Within GFN1-xTB (tight binding), InGa5As6 (space group P31m) (-3% uniaxial strain along [11-20]) is found to have a lowest optical phonon at the zone centre (negative if imaginary) of 38.39 cm⁻¹.
Ir3ZnGa2 (space group P4/mmm) was studied in MACE-MPA-0 (machine-learned potential), where its lowest optical phonon at the zone centre (negative if imaginary) equals 71.48 cm⁻¹.